{"formula": "L12 zirconium trialuminide", "sg": "Pm-3m", "case": "at 3 GPa", "xc": "DFT (LDA)", "DOS within ~0.2 eV of EF [states/eV per atom]": 0.441, "mean Fermi speed [10⁵ m/s]": 7.292}
{"formula": "zinc-blende BeS", "sg": "F-43m", "case": "-1% biaxial strain in the (110) plane", "xc": "DFT (r2SCAN)", "V/N [Å³ per atom]": 14.2}
{"formula": "calcium stannate", "sg": "C2/m", "xc": "HISS", "calculated minimum direct energy gap [eV]": 4.942}
{"formula": "Sc2SbTe", "sg": "R3m", "xc": "PET-MAD-S 1.6 (machine-learned potential)", "polycrystalline shear modulus in the Voigt-Reuss-Hill approximation [GPa]": 37.42, "E_Hill [GPa]": 94.39, "single-crystal elastic constant C11 [GPa]": 113.3, "single-crystal elastic constant C12 [GPa]": 35.02, "single-crystal elastic constant C13 [GPa]": 46.59, "single-crystal elastic constant C33 [GPa]": 110.3}
{"formula": "Ta2CuAl", "sg": "I4/mmm", "xc": "SOGGA", "ρ0 × λ (∥ c) [10⁻¹⁶ Ω m²]": 29.85}
{"formula": "Tl2At3", "sg": "I41/amd", "xc": "PET-MAD-S 1.6 (machine-learned potential)", "incompressibility [GPa]": 21}
{"formula": "WC-type niobium nitride", "case": "+3.6% shear strain between [11-20] and [0001]", "xc": "DFT (r2SCAN)", "lowest zone-center optical phonon frequency (negative if imaginary) [1/cm]": 481.8}
{"formula": "InGa3AsSb3", "sg": "R3m", "case": "-1.5% biaxial strain in the (0001) plane", "xc": "DFT (r2SCAN)", "lowest zone-center optical phonon frequency (negative if imaginary) [1/cm]": 32.52}
{"formula": "Pb2Ge3", "sg": "R3m", "xc": "DFT-PBEsol", "single-crystal elastic constant C33 [GPa]": 78.68, "single-crystal elastic constant C44 [GPa]": 19.15, "Poisson's ratio νH in the Hill approximation": 0.296, "isotropic aggregate VP [km/s]": 3.204, "transverse acoustic velocity vT in polycrystalline form [km/s]": 1.724, "Debye temperature from elastic constants [K]": 184.8}
{"formula": "tetragonal SrCuO2", "xc": "DFT-PBEsol", "V/N [Å³ per atom]": 13.0}
{"formula": "BeCd3S4", "sg": "P-43m", "xc": "DFT-PBEsol", "total (electronic + ionic) dielectric constant": 9.5}
{"formula": "bismuth tantalate", "sg": "P2/c", "xc": "DFT-PBEsol", "total (electronic + ionic) dielectric constant": 41.7, "experimental value": "BiTaO4 (phase not stated): static permittivity 43.5 (ceramic, at microwave frequency)"}
{"formula": "CdSiBi2", "sg": "I-42d", "case": "+2% uniaxial strain along [100]", "xc": "optPBE-vdW", "V/N [Å³ per atom]": 35.4}
{"formula": "Mo6Mn4CoPd", "sg": "I4/mmm", "xc": "DFT-PBEsol", "DOS within ~0.4 eV of EF [states/eV per atom]": 0.976, "polycrystalline shear modulus in the Voigt-Reuss-Hill approximation [GPa]": 101.8, "E_Hill [GPa]": 271.1, "single-crystal elastic constant C11 [GPa]": 371.4, "single-crystal elastic constant C12 [GPa]": 235.2, "single-crystal elastic constant C13 [GPa]": 202.0}
{"formula": "Zn2Sn2As3Sb", "sg": "C2", "xc": "hybrid DFT (HSE06)", "calculated band-gap energy [eV]": 0.45}
{"formula": "CaPtSi2", "sg": "P63/mmc", "xc": "SOGGA", "ΔHf [eV/atom]": -0.80}